Calculated properties

With rev-vdW-DF2//r²SCAN+rVV10, we obtain for butylamine adsorbed on OH-terminated amorphous SiO$_2$ (4.1 OH nm⁻²) (cell footprint 1.45 nm²) (remark: not checked against measurements; one patch of a glass that a learned potential made; the slab has a lower form) a molecular adsorption energy (negative if bound) of -1.29 eV. Calculations on MoCl5 adsorbed on a full inhibitor layer of methanethiol (bound by MeSH → CH3S* + ½ H2; 8.1 per nm²) on bare W(110) surface (cell footprint 1.48 nm²) with r²SCAN+rVV10 (remark: not checked against measurements; the adsorbed precursor is ionized, so this holds only at about one per cell) yield a molecular adsorption energy (negative if bound) of -2.47 eV. Calculations on MoCl5 adsorbed on a full inhibitor layer of benzaldehyde (bound by benzaldehyde → C7H5O* + ½ H2; 2.0 per nm²) on bare Mo(110) surface (cell footprint 1.54 nm²) with optB88-vdW//r²SCAN+rVV10 (remark: not checked against measurements) yield a molecular adsorption energy (negative if bound) of -2.43 eV. Calculations on MoCl5 adsorbed on a full inhibitor layer of (dimethylamino)dimethyl(octyl)silane (bound by SiMe2(nOct)(NMe2) + H* → SiC10H23* + C2H7N; 2.7 per nm²), less one molecule per cell, on OH-terminated amorphous Al$_2$O$_3$ (7.2 OH nm⁻²) (cell footprint 1.11 nm²) with optB88-vdW//r²SCAN+rVV10 (remark: not checked against measurements; energies may be too low, as the slab itself rearranged; it binds more strongly between the inhibitors; one patch of a glass that a learned potential made; the slab has a lower form) yield a molecular adsorption energy (negative if bound) of -0.99 eV. With RPBE//r²SCAN+rVV10, we obtain for tetrakis(dimethylamido)hafnium adsorbed on Ru(0001), with a quarter layer of O in hcp hollows (2×2) (1.01 nm² cell) (remark: not checked against measurements; crowded by its periodic images) a molecular adsorption energy (negative if bound) of 0.80 eV. Calculations on H2 adsorbed on a-Si$_3$N$_4$ (4.3 NH$_2$/nm², 4.3 NH/nm²) after the reaction N-H* + MoF$_6$ → N-MoF$_5$* + HF (cell footprint 1.16 nm²) with HSE06-D3(BJ)//r²SCAN+rVV10 (remark: not checked against measurements; one patch of a glass that a learned potential made; the precursor's own reaction is doubtful; the slab has a lower form) yield a molecular adsorption energy (negative if bound) of -0.10 eV. With ωB97M-V//r²SCAN+rVV10, we obtain for dimethylbis(methylcyclopentadienyl)hafnium adsorbed on a full inhibitor layer of bis(dimethylamino)dimethylsilane (bound by SiMe2(NMe2)2 + H* → SiC4H12N* + C2H7N; 1.7 per nm²), less one molecule per cell, on OH-terminated amorphous HfO$_2$ (6.7 OH nm⁻²) (cell footprint 1.19 nm²) (remark: not checked against measurements; one patch of a glass that a learned potential made) a molecular adsorption energy (negative if bound) of -1.44 eV. Calculations on MoF6 adsorbed on a full inhibitor layer of butylphosphonic acid (bound by BuPO3H2 → PC4H10O3* + ½ H2; 5.6 per nm²), less one molecule per cell, on bare TiN(100) (1.78 nm² cell) with r²SCAN+rVV10 (remark: not checked against measurements; it binds more strongly between the inhibitors; the adsorbed precursor is ionized, so this holds only at about one per cell) yield a molecular adsorption energy (negative if bound) of -1.68 eV. With rev-vdW-DF2//r²SCAN+rVV10, we obtain for methoxo(methyl)bis(methylcyclopentadienyl)hafnium adsorbed on a full inhibitor layer of 3-hexyne (bound by hexyne → C6H9* + ½ H2; 2.7 per nm²) on bare Cu(111) surface (cell footprint 1.48 nm²) (remark: not checked against measurements) a molecular adsorption energy (negative if bound) of -0.62 eV.